Simulation summary

Crystal & Case & Theory & Ca-N distance to the leaving ligand in the reactant [Å] & Ca-O distance to the leaving ligand in the reactant [Å] & Total Wiberg-Mayer bond order to the leaving ligand & Bader charge on the leaving ligand in the reactant [e] & Electronic dissociation energy to unrelaxed fragments [kJ/mol] \\
\hline
the gas-phase reaction Ca(acnac)2 → Ca(acnac) + acnac & acnac: 4-methylamino-3-penten-2-onato & PBE0-D3(BJ) & 2.346 & 2.192 & 0.35 & -0.81 & 515 \\